Calculated properties

the second intermediate in the aqueous cleavage of the Ta-O bond of TaO(OH)2-OTaO(OH)2 (a cluster model of Ta2O5) by oxalic acid, 3 further explicit waters, etchant at 1 mol/L, a path on which the metal first binds the new group; at this point: with the bond whole and a new group other than water on the metal / B3LYP-D4/C-PCM / Ta–O distance to the leaving group 1.889 Å